Computed values

Calculations on V3W5 (Im-3m) (uniaxial strain ε = +2.4% along [111]) with DFT (PBEsol) yield a calculated band gap of 0.0 eV.